Crystal; Space group; Case; Functional; Result
MgGaAlSeS2Te; P1; +1.6% biaxial strain in the (001) plane; r²SCAN; "a-axis length 5.765 Å; lattice parameter b 6.025 Å; cell length c 6.529 Å; calculated density 3.594 g/cm³; mean nearest-neighbor separation 2.372 Å; shortest S–neighbor distance in the first coordination shell 2.267 Å"
CdHgZn2Te4; Amm2; -; r²SCAN; "a-axis length 4.467 Å; lattice parameter b 8.925 Å; cell length c 12.77 Å; calculated density 6.226 g/cm³; mean nearest-neighbor separation 2.707 Å"